Simulation summary

| Formula | Case | Functional | Remark | per-face excess shear stress magnitude along the 5.04 Å cell vector [N/m] |
|---|---|---|---|---|
| free-standing (001) slab of polar orthorhombic (Pca21) Hf₀.₅Zr₀.₅O₂ with 6 cation layers | polar c axis, alternating Hf and Zr planes, 4 H₂O adsorbed on each surface per 26 Å² cell, surfaces labeled by the as-cut polarization | r²SCAN+rVV10 | not checked against measurements; the film left that phase as it relaxed, and what it became depends on the search | 0.20 |